Crystal, Case, Theory, Remark, Result
α-aluminum(III) oxide, "substitutional Mo impurity at the Al site (Mo_{Al}), net charge -1, spin quantum number 1, approx. C3 local symmetry", PBEsol on HSE06 geometries, -, net spin on all the Al atoms 0.06 electrons; net spin on all the Mo atoms 1.53 electrons; net spin on all the O atoms 0.41 electrons
clean (110) surface of molybdenum, "band of the C-H stretch of CH3 bonded to three Mo (one mode per cell) at the reacting site after the step GaMe3 → GaMe2* + Me*, 1.1 nm² surface cell", PBEsol, not checked against measurements; the product may have lower forms, "infrared intensity (per cell, field normal to the surface) 0.0 km/mol"